Computed values

| Formula | Space group | Method | Result |
|---|---|---|---|
| AlGaAg$_2$La | P4/nmm, tetragonal | DFT (r2SCAN) | nearest neighbours (Ag–Al) 2.55 Å; nearest neighbours (Ag–Ga) 2.63 Å; nearest neighbours (La–Ag) 3.39 Å |
| ScP | P6$_3$/mmc, hexagonal | DFT (r2SCAN) | nearest neighbours (Sc–P) 2.65 Å |
| ZnPt$_2$Pa | R$\bar{3}$m, rhombohedral | DFT (r2SCAN) | nearest neighbours (Pt–Zn) 2.62 Å; nearest neighbours (Pa–Pt) 2.92 Å |
| Ti3NbSe8 | R-3m | r2SCAN+rVV10 | nearest neighbours (Ti–Se) 2.55 Å; nearest neighbours (Nb–Se) 2.59 Å |
| Cs2UI4Br2 | P-1 | r2SCAN+U | nearest neighbours (U–Br) 2.75 Å; nearest neighbours (U–I) 3.02 Å; nearest neighbours (Cs–Br) 3.83 Å |
| Pd$_4$Ca$_2$Si$_3$ | Cmce, orthorhombic | DFT (r2SCAN) | nearest neighbours (Pd–Si) 2.46 Å; nearest neighbours (Ca–Pd) 2.95 Å |
| LiSbTe$_3$O$_{12}$ | P2, monoclinic | DFT (r2SCAN) | nearest neighbours (Te–O) 1.89 Å; nearest neighbours (Li–O) 1.96 Å; nearest neighbours (Sb–O) 1.99 Å |
| Heusler InAu$_2$Ho | - | DFT (r2SCAN) | nearest neighbours (Au–In) 2.99 Å; nearest neighbours (Ho–Au) 2.99 Å |
| C12H28Br12Cu6N4Pb | R-3 | r2SCAN+rVV10 | nearest neighbours (N–H) 1.03 Å; nearest neighbours (H–C) 1.09 Å; nearest neighbours (Cu–Br) 2.44 Å; nearest neighbours (Pb–Br) 3.01 Å |
| CoAgAsO$_4$ | I$\bar{4}$, tetragonal | r2SCAN+U | nearest neighbours (As–O) 1.69 Å; nearest neighbours (Co–O) 1.97 Å; nearest neighbours (Ag–O) 2.38 Å |
| ZrCoGe | P4/nmm | DFT (r2SCAN) | nearest neighbours (Co–Ge) 2.43 Å; nearest neighbours (Zr–Co) 2.74 Å |
| Ru$_2$MgRbO$_8$ | P$\bar{3}$, trigonal | DFT (r2SCAN) | nearest neighbours (Ru–O) 1.73 Å; nearest neighbours (Mg–O) 2.06 Å; nearest neighbours (Rb–O) 3.12 Å |
| Pt$_2$WGe$_3$ | Pmc2$_1$, orthorhombic | DFT (r2SCAN) | nearest neighbours (Pt–Ge) 2.47 Å; nearest neighbours (W–Ge) 2.59 Å |
| RhNiSr$_2$ | R3m, rhombohedral | r2SCAN+rVV10 | nearest neighbours (Ni–Rh) 2.41 Å; nearest neighbours (Sr–Ni) 3.11 Å; nearest neighbours (Sr–Rh) 3.11 Å |
| La$_3$Ca$_3$Si$_4$ | Amm2, orthorhombic | DFT (r2SCAN) | nearest neighbours (Si–Si) 2.42 Å; nearest neighbours (Ca–Si) 3.13 Å; nearest neighbours (La–Si) 3.20 Å |
| Sn$_3$Rh$_4$Sr$_2$As | P$\bar{4}$m2, tetragonal | DFT (r2SCAN) | nearest neighbours (Rh–As) 2.57 Å; nearest neighbours (Rh–Sn) 2.57 Å; nearest neighbours (Sr–Sn) 3.42 Å |